{"formula": "beta-Ga2O3", "sg": "C2/m", "case": "Al on Ga's site next to Be on Ga's site, charge 0, spin 1/2, on the Ga site with 4 O at a mean 1.84 Å and the Ga site with 6 O at a mean 2.00 Å, about C1 symmetry, nucleus: Be with 3 O at 1.60 to 1.65 Å, part of the defect, 2.01 Å from the atom with the most spin", "xc": "HSE06", "smallest-magnitude principal ⁹Be hyperfine value [MHz]": 0.00, "⁹Be hyperfine eigenvalue with the intermediate magnitude [MHz]": 2.93, "principal ⁹Be hyperfine coupling largest in magnitude [MHz]": 2.96}